{"formula": "tetragonal CaN2Zr", "sg": "P4/nmm, tetragonal", "xc": "r²SCAN", "density [g/cm3]": 4.109, "⟨dNN⟩ [angstrom]": 2.129, "a [angstrom]": 3.955, "cell length c [angstrom]": 8.231, "⟨dNN⟩ (Zr site, 5-fold coordination) [angstrom]": 2.122}
{"formula": "tetragonal MnRh2Ta", "sg": "P4/mmm, tetragonal", "xc": "GGA-PBEsol", "density [g/cm3]": 12.77, "⟨dNN⟩ [angstrom]": 2.654, "a [angstrom]": 2.881, "cell length c [angstrom]": 20.76, "⟨dNN⟩ (Ta site, 12-fold coordination) [angstrom]": 2.806}